* outward carbon transport at the (100)-oriented molybdenum surface, initial state: most stable subsurface site down to 2.15 Å, final state: most stable surface site, 1.3 C atoms nm⁻²: r²SCAN+rVV10 on rescaled rev-vdW-DF2 geometries (remark: the same calculation in rev-vdW-DF2 missed its lab check) overall activation barrier Ea (not ZPE-corrected) 2.26 eV
* the reaction AlH(CH3)2* → AlH(CH3)* + CH3* on Al-terminated θ-CuAl2(001) precovered with 2.2 Me-amd per nm², 1.83 nm² cell, Me-amd: N,N'-dimethylacetamidinate: optB88-vdW//rev-vdW-DF2 (remark: this method puts whole depositions too far uphill; the layer has a lower arrangement that the search missed) energy of reaction with all species adsorbed separately 0.09 eV
* In-Ga-Zn oxide (amorphous, 2:3:1 metal atomic ratio), In atom (bonded to 5 O at 2.05 to 2.41 Å), quenched structure 5, no defects: LAK on r²SCAN geometries (remark: such values missed their lab check, which had only other elements; a learned potential made the glass) C_Q (e²qQ/h) of ¹¹⁵In -206 MHz
* monoclinic HfO2 (P21/c), Sr on Hf's site next to interstitial H, charge 0, spin 1/2, about C1 symmetry, nucleus: Hf with 7 O at 2.03 to 2.28 Å, 3.91 Å from the atom with the most spin: r²SCAN on HSE06 geometries (remark: this charge is never the stable one) Voronoi spin population of the atom 0.006 electrons
* AlV2C (P6_3/mmc), Na diffusion by exchange with a vacancy, occupying the Al lattice site, associated with a missing Al atom: optB86b-vdW on r²SCAN geometries (remark: not checked against measurements; activation energies built on it missed their lab check) activation energy for migration within the (001) plane 0.79 eV, energy of the highest solute–vacancy exchange transition state above the lowest-energy solute–vacancy pair 0.48 eV
* beta-Ga2O3 (C2/m), Be on Ga's site next to Hf on Ga's site, charge 0, at a 6-fold site of Ga and a 4-fold site of Ga, C1 symmetry, atom: the defect's Be, with 4 O as neighbours: HSE06 at r²SCAN's lattice highest local vibrational mode (LVM) frequency with only this atom allowed to move 700 cm-1
* bare Cu(110), N atom (in NH2; bonded to 2 H, and to 2 Cu of the surface) of the adsorbed product of the step NH3 → NH2* + H* (NH3 dissociates at a bond to H), coverage 0.93 per nm²: PBEsol ΔSCF on r²SCAN+rVV10 geometries (remark: the product may have lower forms) N 1s binding energy (referenced to the Fermi level, calibrated to one measured line) 397.69 eV
* clean (111) surface of iridium, band of the symmetric C-H stretch of CH2 bonded to C and Ir (one mode per cell) at the reacting site after the step ZnEt* → Zn* + Et* (earlier: ZnEt2 dissociates at its bond to Et), supercell cross-section 1.0 nm²: r²SCAN+rVV10 (remark: noisy force constants; the product may have lower forms) Cartesian force constant of the bonded pair projected onto the bond axis 29.3 eV/Å²
* Si2H6* dissociation into SiH3SiH2* and H* on the Si-terminated (112) surface of tetragonal WSi2 with 8.0 preadsorbed Cl atoms per nm², cell cross-section 1.24 nm^2: RPBE//rev-vdW-DF2 (remark: not checked against measurements; the surface itself rearranges; the layer rearranges into a lower form than its reference; the layer rearranges into a higher form than its reference, and a lower one may exist; the layer has a lower arrangement that the search missed; may include a further rebuilding of the surface) energy of reaction with all species adsorbed separately 1.39 eV
* gaseous SiMe2(NH2), name: amidodimethylsilicon: binary-encounter-Bethe (BEB) theory on G0W0 levels//ωB97X-D3(BJ) (remark: this method missed its lab check) peak electron-impact TICS 13.1 Å²
* wurtzite GaN, Fe-Mg pair (Fe_Ga–Mg_Ga), charge -1, Cs symmetry, local vibrational mode: the 2nd highest of 3, in a phonon gap: DFT (r2SCAN) fraction of the mode's kinetic energy on one N atom 2.03 Å from the defect Mg atom 0.02, fraction of the mode's kinetic energy on a nearby Ga atom (4th largest contribution among 4 such atoms) 0.02, inclination to the c axis of the motion of the magnesium atom in the defect 83 °
* atomic Cl adsorbed on Al/Rh-terminated RhAl(110) precovered with 6.9 Cl per nm², 1.01 nm² cell: RPBE//rev-vdW-DF2 (remark: the same calculation in rev-vdW-DF2 missed its lab check on clean surfaces) ΔE_ads (negative for stable adsorption) -2.56 eV, E_ads − E_ads(clean surface), positive if weaker 0.45 eV
* adsorbed MoF6 on an unsupported WS2 monolayer, intact molecule, surface coverage 0.72 nm^-2: RPBE-D3//r²SCAN+rVV10 (remark: not checked against measurements; the gap nearly closes, so it's sensitive to the cell and method) binding energy to the surface (negative if bound) -0.39 eV
* silicon-rich a-SiN:H ([H] = 13 at.%, cell composition Si52N56H16), reaction Si-Si + HCl → Si-Cl + H-Si of one molecule with one Si-Si bond, one 2.43 Å Si–Si bond picked for a low transition state, attacked Si bonded to 3 N and 1 Si, leaving Si bonded to 1 H, 2 N and 1 Si at 106°, 110° and 117° to the bond: r²SCAN+rVV10 (remark: this method missed its lab check on reaction energies; the glass is a bond-switching model; other bonds change too; the attacked bond doesn't fully break) energy change on reaction, starting from the free gas and the gas-free glass (negative when favoured) 0.21 eV
* reaction chd* → cyclo[CH2CHCHCHCHCH]* + H* on Rh(111) precovered with 2.5 Me-amd per nm², 1.57 nm² cell, Me-amd: N,N'-dimethylacetamidinate, chd: 1,3-cyclohexadiene: harmonic transition-state theory on r²SCAN+rVV10//rev-vdW-DF2 (remark: the same calculation in rev-vdW-DF2 missed its lab check on clean surfaces' barriers; any barrier to entering the layer is left out; the slab's lower magnetic state isn't used; may be too fast, as any rise to the separated fragments isn't counted) log10(reaction probability per collision from the gas) at 300 °C, site blocking by the layer ignored 0.0
* an antiparallel bilayer of MgBr2 on GaSe in AbbA BaC stacking, sites lettered from the bottom, anions in capitals, strained to a common lattice: r²SCAN+rVV10 (remark: not checked against measurements) interlayer gap Δz between the interfacial atomic planes 3.342 Å, electrostatic potential difference (vacuum above minus vacuum below) 96.0 mV, interlayer shear mode of rigid layers 13.3 cm-1, out-of-plane rigid-layer mode frequency 27.9 cm-1, electron transfer from the bottom layer to the top layer -2.32 ×10¹² cm⁻²
* Si-I, Pd at an interstitial site, 1 × 10²⁰ neutral defects per cubic centimeter: HSE06 (partly with r²SCAN force constants) + T-matrix and Boltzmann transport (remark: the same calculation in r2SCAN missed its lab check; rough, as an atom is too loosely held to be harmonic) decrease in the lattice contribution to the thermal conductivity at room temperature 63 %, additional thermal resistivity at room temperature 9.7 m K/kW
* MoOCl4* dissociation into MoOCl3* and Cl* on the Si-terminated (112) surface of tetragonal MoSi2 with 7.3 preadsorbed H atoms per nm², cell cross-section 1.24 nm^2: harmonic transition-state theory on optB88-vdW//rev-vdW-DF2 (remark: the same calculation in rev-vdW-DF2 missed its lab check on clean surfaces' barriers; the saddle has no imaginary mode on a rigid slab; the surface itself rearranges; the layer rearranges into a higher form than its reference, and a lower one may exist; any barrier to entering the layer is left out; may be too fast, as any rise to the separated fragments isn't counted) log10(reaction probability per collision from the gas) at 300 °C, site blocking by the layer ignored 0.0
* In-Ga-Zn oxide (amorphous, 2:1:2 metal atomic ratio), O atom (bonded to 1 In and 2 Zn; 2.94 Å from the defect) at interstitial H (charge +1; as a hydroxyl; nearest metals Zn at 2.5 Å, Ga at 2.5 Å, Zn at 2.5 Å, In at 2.7 Å and In at 2.7 Å): DFT (r2SCAN) (remark: such values missed their lab check; a learned potential made the glass; includes a lasting rearrangement of the glass) ¹⁷O quadrupolar coupling constant C_Q -1.63 MHz, EFG asymmetry parameter η 0.58
* amorphous In-Zn-O with In:Zn = 1:5, O atom (bonded to 1 In and 3 Zn; 2.68 Å from the defect) at an O vacancy holding one H (charge -1; as H on metal; the missing O was bonded to 1 In and 3 Zn; nearest metals Zn at 1.6 Å, Zn at 1.9 Å, In at 2.1 Å, Zn at 2.5 Å and Zn at 3.1 Å): DFT (r2SCAN) (remark: such values missed their lab check; a learned potential made the glass; it may ionize in a larger cell; metals trap two of the electrons, and in HSE06 such forms are almost never as stable as charge +1) ¹⁷O quadrupolar coupling constant C_Q 2.04 MHz, EFG asymmetry parameter η 0.10
* loss of one F atom from adsorbed RuOF4 to the Ru(0001) surface, leaving RuOF3* and F*, at a C2H5 precoverage of 4.9 per nm², cell cross-section 1.02 nm^2: harmonic transition-state theory on RPBE//rev-vdW-DF2 (remark: the layer has a lower arrangement that the search missed; the layer rearranges into a higher form than its reference, and a lower one may exist; the search may have missed a lower arrangement of the layer; the barrier may be far too high, as the top wasn't joined to the reactant; no saddle, as the path falls straight to the products; may be too fast, as any rise to the separated fragments isn't counted) log10 of the forward rate constant in s⁻¹ at 200 °C 10.9, log10 of the forward rate constant in s⁻¹ at 300 °C 11.3, log10 of the forward rate constant in s⁻¹ at 400 °C 11.5
* EtOH adsorbed on bare monoclinic ZrO2(001), intact molecule, surface coverage 0.93 nm^-2: ωB97M-V//r²SCAN+rVV10 (remark: the surface is metastable, as it has a lower form; at best metastable, as a reacted form is lower in r2SCAN+rVV10) binding energy to the surface (negative if bound) -1.80 eV
* the reaction Al(iPr-amd)I* → AlI* + iPr-amd* on Al-terminated NiAl(100), iPr-amd: N,N'-diisopropylacetamidinate: optB88-vdW//rev-vdW-DF2 (remark: the same calculation in rev-vdW-DF2 missed its lab check; DFT didn't follow the whole path) activation barrier relative to the adsorbed reactant 0.97 eV
* antipolar o-HfO2 (Pbca) with 3.12% of cation sites occupied by La and 3.12% by P, zero stress, one Hf30LaPO64 special quasirandom structure (SQS): DFT (r2SCAN) (remark: not checked against measurements) shortest lattice parameter of the pseudocubic cell 5.025 Å, intermediate pseudocubic lattice parameter 5.103 Å, longest pseudocubic lattice parameter 5.260 Å